Calculated properties

formula  space group  case  method  remark  result
TiSi₂  #70  random distribution of In on the Si sublattice, 2.9 defects per 100 lattice sites, i.e. 4% of the Si sublattice, static lattice, directionally averaged  r2SCAN + Kubo-Greenwood on PBEsol geometries  -  residual (zero-temperature) resistivity 18.3 μΩ cm; concentration-normalised residual resistivity of the defects 6.4 μΩ cm per % of sites
β-Si₃N₄  -  vacancy-C pair (V_N–C_N), 3-fold Si-coordinated N site (mean distance 1.73 Å) and 3-fold Si-coordinated N site (mean distance 1.74 Å), total magnetic moment 0 μB for q = +2 and 1 μB for q = +1, metastable configuration for q = +1  r²SCAN  one charge is never the lowest (negative U); this method missed its lab check  E(2+/+) - E_VBM 0.71 eV; E_CBM - E(2+/+) 4.28 eV
SiH3(NiPr2) adsorbed on fluorinated anatase TiO2(101), with 5.2 terminal F and 5.2 bridging F per nm²  -  coverage 0.86 per nm², intact  r2SCAN+rVV10  the gap nearly closes, so it's sensitive to the cell and method  Bader charge on the adsorbate (net, positive for electron loss) 0.49 e; adsorption-induced change in vacuum level, ΔE_vac -1.54 eV; absolute Hirshfeld spin moment of the adsorbate 0.44 μB
amorphous Ta2O5  -  reaction Ta-O + H2S → Ta-SH + H-O of one molecule with one Ta-O bond, at one 2.01 Å bond picked for a low transition state, with the attacked Ta bonded to 5 O, and the leaving O to 3 Ta at angles of 100° and 141° to the bond, at the transition state  r2SCAN+rVV10  a learned potential made the glass; the attacked bond doesn't fully break; the product is barely a minimum  Ta(attacked)–O(leaving) distance 2.25 Å; distance between the attacked Ta and the S of the molecule 2.57 Å; distance between the S of the molecule and the transferred H 1.65 Å; d(O_leaving–H_transferred) 1.13 Å
Zn-S bond oxidation in an aqueous medium with Br₂ as the oxidizing agent (ZnS represented by a Zn(OH)(H₂O)₂-SH cluster)  -  3 extra explicit H2O, [etchant] = 1 M, multistep oxidation pathway  ωB97M-V/SMD//B3LYP-D4  this method missed its lab check; includes the metal's uptake of water; the metal may hold too few waters  electronic energy of the fourth transition structure (breaking of the Zn–S bond) measured from the reactants at infinite separation -209.7 kJ/mol; ΔE_el(separated reactants → product complex) -220.6 kJ/mol
reaction Ru(cymene)(chd)* → Ru(chd)* + cymene* on Ru(0001) precovered with 3.8 NH per nm²  -  1.59 nm² cell, chd: 1,3-cyclohexadiene, cymene: p-cymene  harmonic transition-state theory on RPBE//rev-vdW-DF2  any barrier to entering the layer is left out; DFT didn't follow the whole path; the saddle is mainly another motion than the bond's breaking; may be too fast, as any rise to the separated fragments isn't counted  common logarithm of the reaction probability per surface collision from the gas phase at 300 °C, layer blocking not included -30.6
Al(N(CH3)2)Cp adsorbed on Al/Cu-terminated η2-CuAl(001) (axes b < c < a)  -  -  rev-vdW-DF2  -  length of the longest C-C bond within the adsorbed species 1.46 Å
amorphous oxide of In and Zn in the atomic ratio 2:1  -  In atom (neighbours O at 2.09, 2.12, 2.15, 2.21 and 2.28 Å; nearest metal Zn at 3.25 Å; 2.61 Å from the defect) at interstitial H (charge +1; as a hydroxyl; nearest metals In at 2.6 Å, In at 2.6 Å, In at 2.6 Å, In at 2.7 Å and Zn at 2.8 Å)  LAK on r2SCAN geometries  such values missed their lab check, which had only other elements; a learned potential made the glass; includes a lasting rearrangement of the glass  ¹¹⁵In nuclear quadrupole coupling constant (C_Q) 141 MHz; quadrupolar asymmetry 0.49
Ta₂AlC  #194  N interstitial (Nᵢ), in 1 bar NH₃ + 1 bar H₂, provided no compound precipitates  r2SCAN+rVV10 on rescaled r2SCAN geometries  not checked against measurements; beyond the dilute limit, so only a formal value  log10 of the equilibrium concentration of dissolved N in atoms per host atom at 100 °C 14.8; log10 of the equilibrium concentration of dissolved N in atoms per host atom at 400 °C 8.5; log10 of the equilibrium concentration of dissolved N in atoms per host atom at 800 °C 5.7
pristine am-Al₂O₃ surface  -  surface Al atom (bonded to 3 O, and to N of the adsorbate; 0.1 Å below the adsorbate-free surface's top heavy atom) beside intact adsorbed SiMe3(NMe2), θ = 0.90 nm⁻²  HSE06 ΔSCF on r2SCAN+rVV10 geometries  its lab check passed, but had no case like this; one small patch, and a learned potential made the glass; at best metastable, as a reacted form is lower  Al 2p3/2 CLS relative to the substrate component -0.99 eV
amorphous In-Ga oxide (In:Ga = 1:2)  -  O atom (neighbours Ga at 1.88 Å (which has 5 O), In at 2.06 Å (6 O), In at 2.17 Å (6 O); 3.12 Å from the defect) at an O vacancy (charge 0; the missing O was bonded to 3 Ga; nearest metals Ga at 1.5 Å, Ga at 1.5 Å, Ga at 2.4 Å, Ga at 3.0 Å and Ga at 3.0 Å), 1 eV broadening, energy scale calibrated to ZnO's measured peak  r2SCAN with half a core hole  not checked against measurements; a learned potential made the glass  O K-edge XANES peak height (absolute cross section, peak 1 of 5) 0.87 Mb; O K-edge XAS intensity at the top of peak 2 of 5 (as a cross section) 0.98 Mb; absolute height of the 3rd of 5 oxygen K-edge absorption peaks 0.90 Mb; oxygen K-edge X-ray absorption cross section at peak 4 of 5 0.71 Mb; oxygen K-edge X-ray absorption cross section at peak 5 of 5 0.59 Mb
Ge(100)-(2×1) surface made up of H–Ge–Ge–OH dimers with all OH groups on one side of the row  -  those unreacted Ge-H bonds that were held in place (3 per cell) around the step O-H* + Hf(NMe2)4 → O-Hf(NMe2)3* + HNMe2, slab model with a cell area of 1.3 nm²  finite-field PBEsol  not checked against measurements; another conformer than in r2SCAN+rVV10; each bond is taken as a local mode  integrated molar absorption coefficient summed over their IR stretching bands (before the step, field normal to the surface) 56 km/mol
C solute at the Σ17 (530)[001] symmetrical tilt GB in bcc W  -  solute coverage of one atom per 0.88 nm²  r²SCAN  only its sign was checked against measurements  Rice-Wang change in work of separation per solute atom, solute at its most stable site on either fracture surface (negative if embrittling) -0.66 eV; segregation-induced change in ideal work of fracture per unit area, solute at its most stable site on either fracture surface -0.12 J m-2
fluorine substituting for oxygen in amorphous indium gallium zinc oxide (In:Ga:Zn = 2:1:2)  -  at an O site with original Zn–O bonds of 2.03 and 2.08 Å and In–O bonds of 2.11 and 2.25 Å  r²SCAN  a learned potential made the glass; not checked against measurements; one site in one model; includes a lasting rearrangement of the glass  Fermi level, counted upwards from the conduction band minimum, at which the ion takes two electrons and parts into a neutral O vacancy and a distant ion (charge +1) 0.80 eV
clean Si(001)-2×1, strained by +1.5% in its plane  -  neutral As atom on Si's site, computational cell spanning 2.44 nm^2  r2SCAN+rVV10  a carrier lies partly on the slab's underside; its k-points omit Γ, so the gap may be too wide; the reference's carrier lies at the surface, so it depends on that one's depth  slab HOMO vs. E_vac with arsenic in the top atomic layer -5.27 eV; vacuum-aligned LUMO of the slab with arsenic in the top atomic layer -4.81 eV; E_HOMO (vs. vacuum), As in the first subsurface atomic layer -5.07 eV; lowest unoccupied level of the slab with As in the second atomic layer, relative to vacuum -4.84 eV
reaction 3 Al(CH3CH(CH2)CH3)3(g) + Ni(EtCp)2(g) → NiAl3(s) + 2 cyclo[C(CHCH3)CHCHCHCH](g) + 9 CH3C(CH2)CH3(g) + 11/2 H2(g)  -  -  ωB97M(2) with measured sublimation enthalpies and rev-vdW-DF2's formation energy of the solid  the same calculation in ωB97M-V missed its lab check  ΔH_r at 298 K 6.99 eV
hydroxylated (101) face of α-cristobalite SiO₂ with 4.9 OH nm⁻² present as single silanols  -  band of the bend of OH bonded to Si (the highest in wavenumber of 6 such; one mode per cell) at the reacting site before the step Si-O-H* + HfCl4 → Si-O-HfCl3* + HCl (earlier: SiCl4 binds at O-H and loses Cl as HCl, then H2O replaces the grafted group's Cl with OH, releasing HCl (three times)), slab model with a cell area of 1.6 nm²  r2SCAN+rVV10  not checked against measurements  I_IR per cell (E ⊥ surface) 22 km/mol
gaseous Ru(CO)4(PH3)  -  name: tetracarbonyl(phosphine)ruthenium  binary-encounter-Bethe (BEB) theory on G0W0 levels//ωB97X-D3(BJ)  not checked against measurements  ionization rate constant K_iz for Maxwellian electrons at T_e = 2 eV 9.5e-16 m³/s; ionization rate constant K_iz for Maxwellian electrons at T_e = 3 eV 5.8e-15 m³/s; ionization rate constant K_iz for Maxwellian electrons at T_e = 5 eV 3.2e-14 m³/s; ionization rate constant K_iz for Maxwellian electrons at T_e = 10 eV 1.5e-13 m³/s
bare β-Ga₂O₃(010)  -  reaction TiCl4 → TiCl3* + Cl* (dissociative adsorption), 1.37 nm² simulation cell  r2SCAN+rVV10  this method missed its lab check on barriers; a higher saddle may lie on the way; a lower path may exist; other bonds change too; the saddle covers only a later part of the step; the saddle covers only part of the step  reverse activation energy 0.54 eV
an extra H atom in amorphous Ru37Ta37N26  -  mean over cells, most stable site half filled in equilibrium with ideal H2 gas  RPBE on rescaled r2SCAN geometries  not checked against measurements; a learned potential made the glass  log10 gas pressure (bar, 25 °C) 3.2; log10 gas pressure (bar, 100 °C) 3.9; log10 gas pressure (bar, 400 °C) 5.3
wurtzite AlN  P63mc  Ga on Al's site next to Zr on Al's site, charge 0, spin 1/2, about Cs symmetry, nucleus: Al with 4 N at 1.85 to 1.90 Å, 3.25 Å from the atom with the most spin, mean of 2 alike  DD-PBE0 on HSE06 geometries  the isotropic part lacks core polarization  a_iso(²⁷Al) 5.28 MHz; b(²⁷Al) = (A_∥ − A_iso)/2 0.70 MHz
reaction cyclo[C(CH2)CCHCHCH]* → cyclo[C(CH)CCHCHCH]* + H* on Si-terminated PtSi(011) (axes b < a < c) precovered with 15.8 Si per nm²  -  periodic surface cell of 1.58 square nanometres  RPBE//rev-vdW-DF2  the surface itself rearranges; the layer rearranges into a lower form than its reference; an adsorbed state may be short-lived; the layer rearranges into a higher form than its reference, and a lower one may exist; the search may have missed a lower arrangement of the layer  reverse activation barrier from the separately adsorbed products 1.12 eV
otherwise H-passivated Si(110) surface  -  reaction Ge2H6(g) → GeH3* + GeH3* (dissociative adsorption) at two top atoms that face each other across a trough (bare Si and bare Si), 1.25 nm² simulation cell  r2SCAN+rVV10  -  zero-point energy correction to the adsorption energy before reaction 0.01 eV; zero-point vibrational contribution to the energy of reaction, with the separated reactants as the zero of energy and the product as the final state 0.06 eV
ZnO  -  P-on-O substitution (P_O), μ_tot(q = +6) = 1 μB, μ_tot(q = +5) = 0 μB  HISS  it has rearranged away from the named sites; the same atoms are lower as another defect; an unsure charge correction; this method missed its lab check  E(6+/5+) - E_VBM 0.66 eV; E_CBM - E(6+/5+) 2.80 eV
dissociation of WOCl₄* into WCl₄* and O* on the Si-terminated (112) surface of tetragonal WSi₂ precovered with 14.5 Si/nm²  -  periodic surface cell of 1.24 square nanometres  harmonic transition-state theory on r2SCAN+rVV10//rev-vdW-DF2  the same calculation in rev-vdW-DF2 missed its lab check on clean surfaces' barriers; the surface itself rearranges; the layer rearranges into a lower form than its reference; the barrier may be too high, as the path starts above the reactants' lowest state; the saddle has no imaginary mode on a rigid slab; the search may have missed a lower arrangement of the layer; further bonds break past the saddle  log10 k_fwd (s⁻¹) at 200 °C 7.0; log10 k_fwd (s⁻¹) at 300 °C 8.1; log10 k_fwd (s⁻¹) at 400 °C 8.8
amorphous oxide of In and Ga in the atomic ratio 1:5  -  O atom (bonded to 1 In and 2 Ga; 2.99 Å from the defect) at an O vacancy (charge 0; the missing O was bonded to 1 In and 2 Ga; nearest metals Ga at 1.3 Å, Ga at 1.8 Å, In at 2.4 Å, Ga at 3.3 Å and Ga at 3.6 Å)  r²SCAN  such values missed their lab check; a learned potential made the glass  C_Q(¹⁷O) 3.54 MHz; quadrupolar asymmetry 0.71
hydroxylated monoclinic HfO2(-111), with 2.3 terminal OH and 2.3 bridging OH per nm²  -  surface O atom (bonded to 3 Hf, and to Ga of the adsorbate; 1.4 Å below the adsorbate-free surface's top heavy atom) beside the adsorbed product of the step O-H* + Ga(NMe2)3 → O-Ga(NMe2)2* + HNMe2, coverage 0.76 per nm²  PBEsol ΔSCF on r2SCAN+rVV10 geometries  its lab check passed, but had no case like this; the product may have lower forms  E_B(O 1s) (adsorbate-free surface E_vac = 0, calibrated to one experimental line) 535.36 eV; O 1s CLS relative to the substrate component 0.01 eV
WCl₅ on GaN(0001) with 75% of top Ga sites capped by OH and 25% by H₂O  -  coverage 0.95 × 10¹⁴ cm⁻², molecular state  ωB97M-V//r2SCAN+rVV10  not checked against measurements; the slab has an unscreened polarization field; the surface is metastable, as it has a lower form; at best metastable, as a reacted form is lower in r2SCAN+rVV10; a bond of the surface opens  adsorption energy E_ads (negative = exothermic) -2.02 eV
bare (111)-oriented iridium surface  -  Cl atom (bonded to W, and to Ir of the surface; Cl-W 2.78 Å, Cl-surface Ir 2.38 Å) of intact adsorbed WOCl4, θ = 0.98 nm⁻²  r2SCAN+rVV10  partly dissociated, with a bond stretched by over 18%; at best metastable, as a reacted form is lower  vertical offset Δz from the highest non-H atom of the pre-adsorption surface 2.4 Å
ZrC  #225  under [100] uniaxial tensile stress  r²SCAN  not checked against measurements; approximate; only a few wavevectors were tested  soft-phonon-limited theoretical strength (true stress) 23.3 GPa; tensile engineering strain at first instability 8.6 %
bare Ni(111) facet  -  reaction AlMe3 → AlMe2* + Me* (dissociative adsorption), 0.83 nm² simulation cell  r2SCAN+rVV10  -  TS bond length of the Al–C bond that is cleaved 2.26 Å; lower-bound estimate of the transition structure's imaginary frequency 56 1/cm
InMe3 adsorbed on bare diamond(100), with symmetric dimers (2×1)  -  coverage 0.99 per nm², reacted: split into InCH3 (on C) and 2 × CH3 (on C), 2 In-C bonds opened  RPBE-D3//r2SCAN+rVV10  the same calculation in r2SCAN+rVV10 missed its lab check  reactive chemisorption energy, gas-phase reference (negative = exothermic) -5.53 eV